First-principles data

Within r2SCAN on HSE06 geometries, Mo on Ti's site in rutile TiO2 (space group P42/mnm) (charge +1, spin 1/2, about Cs symmetry, nucleus: O with 1 Mo at 1.79 Å and 2 Ti at 2.15 Å, 1.79 Å from the atom with the most spin) (remark: its structure isn't quite that of the measured centre) is found to have an oxygen-17 quadrupole coupling constant (QCC) of 0.33 MHz and an integrated spin magnetization in the atom's Voronoi volume of -0.024 electrons.
Within r2SCAN, Mg_Si–Li_i in α-quartz SiO2 (space group P3_221, trigonal) (lowest formation energy configuration for each q) (remark: not checked against measurements) is found to have a lowest principal elastic dipole moment at charge -1 and E_F = E_v (positive sign: defect expands the lattice) of 2.4 eV, an intermediate principal value of the force dipole tensor (elastic dipole, positive for dilation of the crystal) in the -1 charge state, E_F at the valence band top of 2.6 eV and a largest principal elastic dipole component, q = -1, Fermi level referenced to and set at the VBM (positive sign for lattice dilation) of 11.1 eV.